| compound | case | functional | remark | result |
|---|---|---|---|---|
| scheelite-type SrMoO4 | substitutional copper impurity at the molybdenum site (CuMo), 1 out of 4 | hybrid DFT (HSE06) | - | calculated gap between filled and empty levels 2.253 eV; net spin moment of the cell 5 μB; largest spin moment on one atom 0.883 μB |
| Co5Ni2 | thin (001)-oriented layer, approximately 11 Å thick, {210} in cubic notation, with iron replacing the outermost cobalt | HISS | doubtful: the run may have ended in a false, metastable or unconverged electronic or spin state | net moment 1.83 μB per atom |